Simulation summary

With G₀W₀@r2SCAN, we obtain for rhombohedral KBS₂ (R3̄c) a calculated band gap by G0W0 of 4.88 eV.

With G₀W₀@r2SCAN, we obtain for BiScS3 (Pnma) (against: Si) a calculated band gap by G0W0 of 2.37 eV.

Calculations on tetragonal NaGaTe₂ (I4/mcm) with G₀W₀@r2SCAN yield a calculated band gap by G0W0 of 1.26 eV.

Calculations on orthorhombic BiTaO₄ (Pbcn) with G₀W₀@r2SCAN yield a calculated band gap by G0W0 of 4.50 eV. When BiTaO4 (phase not stated) is measured, the band gap is 2.7 eV.